DFT results

formula; space group; system; theory; remark; result
Rb₂MoCl₄Br₂; I4/mmm; -; HSE06; -; cell volume per atom 32 A^3/atom
ZrTi2SnSe8; C2/m; sheet, 2 layers; r²SCAN; -; vacuum work function 5.9 eV
CaIrSn(10-10) slab; P-62m; 6.2 Å film; r²SCAN; -; N(E) within ~0.2 eV of EF 0.265 states/eV per atom
Ca₃Pt₄Zn₇; P-1; La replacing Ca (18-fold site), 1 in 6; MACE-MPA-0 (machine-learned potential); -; substitution energy E_sub -0.7 eV
WC-type zirconium monotelluride; -; Cd replacing Zr, 1 in 18; r²SCAN; -; substitution energy E_sub 2.8 eV
TiMoS2Se2; Pm; I substituting for S (site 3 of 4), 25% I; HSE06; -; N(E) within ~0.4 eV of EF 0.443 states/eV per atom
Hf₆PtSe₂(10-10) slab; P-62m; 12.8 Å film; PET-MAD-S 1.6 (machine-learned potential); -; surface energy per unit area 1.2 J m⁻²
TiZn; P4/mmm; -; r2SCAN+rVV10; -; E_f -0.2 eV per atom
TiWAlC; P-6m2; neutral Al monovacancy (next to 6 Al and 6 W), 32-atom cell, from the pure elements; r²SCAN; -; formation energy 2.1 eV
HfBi₂; P4/nmm; -; HSE06; -; calculated Eg 0.0 eV
Mg₂YSnN; P4/mmm; neutral antisite Sn on the Mg sublattice, 30-atom cell, from the pure elements; PBEsol; -; formation energy 2.0 eV
Co₃PtNi₃(0001) slab; P6₃/m; 6.1 Å film; r²SCAN; -; vacuum work function 5.0 eV
Y₂C (diyttrium carbide); Fd-3m; (001) surface plane, 7.7 Å film; MACE-MPA-0 (machine-learned potential); -; surface energy per unit area 0.9 J m⁻²
BaMnPtO₆(11-20) slab; P312; 5.1 Å film; HISS; doubtful: the cells may be in different spin or electronic states, so their differences needn't come from the stated change; net spin moment 0.3 μB per atom
2H-tantalum disulfide; -; Rh replacing Ta, 1 in 8; vdW-DF3-opt1; doubtful: it includes the strain energy of another functional's geometry; substitution energy E_sub 1.6 eV
CV₂; P-3m1; P replacing C, 1 in 9; r²SCAN; -; "lattice constant a 2.919 angstrom; lattice parameter c 4.522 angstrom; ⟨dNN⟩ (dopant site, 6-fold coordination) 2.185 angstrom; per-atom volume change ΔV/V0 3.454 %"
BaRu₂O₆(100) slab; Pbam; 9.0 Å film; SCAN+rVV10; -; N(E) within ~0.2 eV of EF 0.493 states/eV per atom
CdSiP₂ (cadmium silicon phosphide); I-42d; neutral P monovacancy, 40-atom cell; r²SCAN; -; "avg. 1NN radial relaxation around the defect (+ outward, − inward) -0.237 angstrom; maximum change in position of a host atom 1.185 angstrom"
HfZrBi; I4mm; neutral Zr monovacancy, 27-atom cell; rev-vdW-DF2; -; N(E) within ~0.4 eV of EF 0.718 states/eV per atom
Pt₄In(100) slab; I4/m; 12.5 Å film; HSE06; -; N(E) within ~0.2 eV of EF 0.513 states/eV per atom
LaYInGa(110) slab; F-43m; 10.5 Å film; r2SCAN+SOC; -; vacuum work function 3.2 eV
ordered In₀.₆Al₀.₂Ga₀.₂P; Pm; -; SevenNet-l3i5 (machine-learned potential); -; cell volume per atom 24 A^3/atom
In2SbAsS6Se2; P1; -; PET-OMAD-S (machine-learned potential); -; E_f -0.2 eV per atom
SiC (silicon carbide); P3m1; Zn replacing Si (site 4 of 5), 1 in 20; r2SCAN+rVV10; -; substitution energy E_sub 4.4 eV